Q: What does DFT-PBEsol give for BaTiSe3 [P4mm]?
A: The K0 is 62 GPa.

Q: What does DFT-HSE06 give for GePb3C3Sn [R3m, rhombohedral]?
A: The K0 is 41 GPa.

Q: What does DFT-PBEsol give for Ga4NAs2Sb [I-4]?
A: The K0 is 79 GPa.

Task: estimate the MACE-MPA-0 (machine-learned potential) result for Al6N2PAs3 [P3m1, trigonal].
Answer: K0 92 GPa

Q: What does DFT-HSE06 give for ZrTi2InC [P4/mmm, tetragonal]?
A: The K0 is 157 GPa.

Q: What does DFT-r2SCAN give for MoSi2-type Ti2Pd [I4/mmm, tetragonal]?
A: The K0 is 153 GPa.

Q: What does PET-OMAD-S (machine-learned potential) give for Bi2Ir [Fm-3m, cubic]?
A: The K0 is 105 GPa.

Q: What does DFT-PBEsol give for Hf3TiZr4N2 [Fmmm, orthorhombic]?
A: The K0 is 151 GPa.

Task: estimate the SevenNet-l3i5 (machine-learned potential) result for Ca2Ga2O5 [Fmmm].
Answer: K0 117 GPa

Task: estimate the PET-MAD-S 1.6+D3(BJ) (machine-learned potential) result for ZnCdSn2P2As2 [C2, monoclinic].
Answer: K0 62 GPa

Task: estimate the DFT-PBEsol result for HfZr3V4Ge4 [I4mm].
Answer: K0 163 GPa

Task: estimate the PET-MAD-S 1.6 (machine-learned potential) result for SrCaAu2 [Fm-3m].
Answer: K0 47 GPa

Q: What does DFT-PBEsol give for Ir5Pt [Cmmm, orthorhombic]?
A: The K0 is 368 GPa.

Q: What does DFT-PBEsol give for Hf4SbC2As [P-6m2, hexagonal]?
A: The K0 is 166 GPa.

Task: estimate the PET-OMat-S (machine-learned potential) result for Fe6Co4NiPt [C2/m, monoclinic].
Answer: K0 170 GPa

Task: estimate the DFT-HSE06 result for Pd3Si [Pm-3m].
Answer: K0 194 GPa

Task: estimate the PET-OMAD-S (machine-learned potential) result for WMo2Si6 [C222].
Answer: K0 206 GPa

Q: What does SevenNet-0 (machine-learned potential) give for Sc6TaSbO2 [Fm-3m, cubic]?
A: The K0 is 141 GPa.

Task: estimate the SevenNet-l3i5 (machine-learned potential) result for BaPdSnSi2 [I4mm, tetragonal].
Answer: K0 62 GPa

Task: estimate the DFT-PBEsol result for Zn6TiO8 [Fm-3m].
Answer: K0 160 GPa

Task: estimate the DFT-PBEsol result for CaAl2S4 [I422, tetragonal].
Answer: K0 44 GPa

Q: What does DFT-PBEsol give for CsO2F2 [C2/m]?
A: The K0 is 10 GPa.

Task: estimate the MACE-MPA-0 (machine-learned potential) result for KSrTlCl6 [P312, trigonal].
Answer: K0 17 GPa

Q: What does PET-OMAD-S (machine-learned potential) give for K4Li4Se3S [I4mm, tetragonal]?
A: The K0 is 25 GPa.